DFT results

Y2PtAu (space group P4/mmm) was studied in HSE06, where its elastic constant C44 equals 35.14 GPa, its Poisson's ratio (Hill average) equals 0.333, its longitudinal speed of sound in a polycrystal equals 3.787 km/s, its transverse speed of sound in a polycrystal equals 1.897 km/s and its elastic Debye temperature equals 225.6 K.
Within PET-OMat-S (machine-learned potential), BaHfSb₂ (space group R3̄m) is found to have an elastic constant C44 of 41.01 GPa, a Poisson's ratio (Hill average) of 0.270, a longitudinal speed of sound in a polycrystal of 3.443 km/s, a transverse speed of sound in a polycrystal of 1.933 km/s and an elastic Debye temperature of 200.5 K.
Within PBEsol, Hg₄S₅Zn (space group I4̄m2) is found to have an elastic constant C44 of 27.01 GPa, a Poisson's ratio (Hill average) of 0.369, a longitudinal speed of sound in a polycrystal of 3.512 km/s, a transverse speed of sound in a polycrystal of 1.598 km/s and an elastic Debye temperature of 185.9 K.
Within EAM (force field), AgZr6Al (space group P4/mmm) is found to have an elastic constant C44 of 44.18 GPa, a Poisson's ratio (Hill average) of 0.371, a longitudinal speed of sound in a polycrystal of 4.440 km/s, a transverse speed of sound in a polycrystal of 2.011 km/s and an elastic Debye temperature of 240.4 K.